- hexagonal Ta4SiC2As (P-6m2): r2SCAN states at the Fermi level per eV per atom of its element (Ta 5d) 0.36, states at the Fermi level per eV per atom of its element (Si 3p) 0.11, states at the Fermi level per eV per atom of its element (C 2p) 0.056, states at the Fermi level per eV per atom of its element (As 4s) 0.013, states at the Fermi level per eV per atom of its element (As 4p) 0.087
- trigonal MoSrAsO6 (P312): r²SCAN+U Curie Weiss temperature -69 K
- trigonal W2NbTe2Se4 (P3m1): r²SCAN+rVV10 energy of formation -0.52 eV/atom
- monoclinic Sn2Sr3As4 (C2/c): r²SCAN+rVV10 bulk modulus 43 GPa
- tetragonal Ni4MgLa2Sb3 (P-4m2): r2SCAN wavelength (dip in reflectance) 400 nm, reflectance (dip in reflectance) 34 %
- Cu3Mn4O12 (Immm): r²SCAN+U field gradient Vzz (Mn) -4.13 ×10²¹ V/m², field gradient's asymmetry (Mn) 0.03, quadrupole coupling size (Mn) 33.0 MHz, highest NQR line (Mn) 9.89 MHz
- orthorhombic BiAu6Pd5 (Immm): r2SCAN electrons per atom (filled shells, Pd 4d) 9.4, band centre from the Fermi level (filled shells, Pd 4d) -2.27 eV, electrons per atom (filled shells, Au 5d) 9.7, band centre from the Fermi level (filled shells, Au 5d) -4.15 eV, electrons per atom (filled shells, Bi 6s) 1.8, band centre from the Fermi level (filled shells, Bi 6s) -11.17 eV
- monoclinic MnBe2SrF8 (C2/m): r²SCAN+U mean electron mass 0.61 m_e
- tetragonal europium fluorochloride (P4/nmm): r²SCAN+SOC spin magnetisation 1.40 T
- monoclinic Al3AgSr3 (C2/m): r2SCAN width of hyperbolic range 0.00 eV, mean interband ε2 from 800 to 2500 nm 28
- hexagonal Rh3Co (P-6m2): r2SCAN calculated band gap 0.00 eV
- monoclinic C2H14N2O6P2 (P21/c): r²SCAN+rVV10 electron density of states mass 1.1 m_e, effective density of conduction states at 300 K 2.9e+19 per cm³, distance to the next conduction band 0.11 eV, hole mass 7.9 m_e, hole density of states mass 11 m_e, effective density of valence states at 300 K 9e+20 per cm³
- triclinic Ag3RbBr6 (P1): HSE06 calculated band gap 0.00 eV
- hexagonal PtSrAs (P63/mmc): r2SCAN interband ε2 (0.5 eV) 1.0, interband ε2 (0.75 eV) 0.60, interband ε2 (1 eV) 1.9, interband ε2 (1.25 eV) 15, interband ε2 (1.5 eV) 30, interband ε2 (2 eV) 6.3
- orthorhombic Rh4La3Ge4 (Immm): r2SCAN unscreened plasma energy of free electrons 2.85 eV, least unscreened plasma energy over polarisations 2.01 eV, lowest plasmon 13.15 eV, sunlight absorbed by an opaque piece 45 %, daylight through a 10 nm film 32 %, width of hyperbolic range 0.00 eV
- monoclinic Al2Cs3As3 (P21/m): r²SCAN+rVV10 mean electron mass 0.52 m_e
- monoclinic Pa2C2S (C2/c): r2SCAN shear modulus 70.8 GPa, Young's modulus 177 GPa, Poisson ratio 0.25, density 10.2 g/cm³, hydrostatic bulk modulus 116 GPa, universal anisotropy index 1.0
- orthorhombic Nb3Bi5O15 (Pnc2): r2SCAN r2SCAN gap without the coupling 1.72 eV
- hexagonal ZnZr5Ge3 (P63/mcm): r2SCAN electrons per atom (filled shells, Ge 4p) 3.1, band centre from the Fermi level (filled shells, Ge 4p) -2.66 eV
- tetragonal Ru2WP (P4/mmm): r2SCAN states at Fermi level with spin-orbit coupling 0.40 per eV per atom, cohesive energy with spin-orbit coupling 6.02 eV/atom
- tetragonal AlCuLaGe2 (I-4m2): r2SCAN density 6.43 g/cm³
- tetragonal Ga6IrY (P4/mmm): r2SCAN calculated band gap 0.00 eV
- monoclinic PuLiNaO3 (P21/m): r2SCAN nearest neighbours (Li–O) 1.93 Å, nearest neighbours (Pu–O) 2.10 Å, nearest neighbours (Na–O) 2.37 Å
- trigonal MnBaP2Se8 (P-3): r²SCAN+rVV10 shear modulus 24.6 GPa, Young's modulus 59.8 GPa, Poisson ratio 0.22, density 5.00 g/cm³, hydrostatic bulk modulus 34.8 GPa, universal anisotropy index 0.40
- monoclinic SnInCa (P21/c): r2SCAN states at the Fermi level 0.19 per eV per atom
- triclinic Ti13S24 (P-1): r2SCAN elastic constant (C45) -5.8 GPa, elastic constant (C46) 3.7 GPa, elastic constant (C56) 0.4 GPa
- Mn2Ir9Zn (P4/mmm): r2SCAN nearest neighbours (Mn–Ir) 2.66 Å, nearest neighbours (Ir–Ir) 2.69 Å, nearest neighbours (Ir–Zn) 2.71 Å
- monoclinic PtY6Te3Se2 (C2/m): HSE06 calculated band gap 0.00 eV
- YRhAs (P-62m): r2SCAN calculated band gap 0.00 eV
- Ba2PbOs3O12 (Cm): HSE06 sizes of the largest moments within atomic spheres (Os) 0.73 μB, sizes of the largest moments within atomic spheres (O) 0.13 μB
- Na2CeCdSe4 (P2/m): r²SCAN+rVV10 shifted to the HSE06 gap refractive index at long wavelengths 2.64, electronic permittivity 6.98, refractive index at 589 nm 2.97, birefringence at long wavelengths 0.264, birefringence at 589 nm 0.206, onset of direct absorption at 1 per μm 1.59 eV
- SrYMg2 (P4/mmm): r2SCAN net moment 0.07 μB/atom